Simulation summary

formula & symmetry & case & method & zero-frequency dielectric constant ε(0) given to AMSET & effective polar optical phonon energy [meV] \\
\hline
tetragonal Mg₄Te₃Se & P4̄m2 & - & phonons at Γ and the response to a field (r2SCAN+rVV10) & 7.2 & 38 \\
BaHgO2 & R-3m & temperature: 300, bands: hse06, carriers: electrons, doping: 19 & phonons at Γ and the response to a field (r2SCAN+rVV10) & 7.7 & 32 \\
orthorhombic TaAgK₂Te₄ & Fddd & - & phonons at Γ and the response to a field (r2SCAN+rVV10) & 9.4 & 12 \\
monoclinic Zn₃TeSe₂ & Cc & temperature: 900, bands: hse06, carriers: holes, doping: 19 & phonons at Γ and the response to a field (r2SCAN) & 10.0 & 29 \\